DFT results

crystal; symmetry; case; theory; result
intermetallic Au2PdSn; I-4m2, no. 119; (1 0 0)-oriented surface, t_film = 4.1 Å; MACE-MPA-0 (machine-learned potential); surface formation energy 0.75 J/m²
intermetallic TiFeIrIn; F-43m, no. 216; -; DFT (r2SCAN); "cell parameter a 6.187 Å; volumetric mass density 11.52 g/cc; avg. NN distance r_NN 2.679 Å; average distance from Ir to its 8 nearest neighbors 2.679 Å"
beta-MgMoO4; -; Si atom occupying an O lattice site (site 2 of 5), site fraction 1/32; DFT (r2SCAN); net spin magnetic moment per cell 2 μ_B
BaPdAg2In4; R-3m; Fe substituting for Pd, 1 in 4; r2SCAN+rVV10; "electronic DOS in a window of about ±0.4 eV centered on the Fermi energy 0.388 states/eV per atom; spin polarization P close to the Fermi level -1.49 %; maximum site-projected spin moment 2.705 μ_B"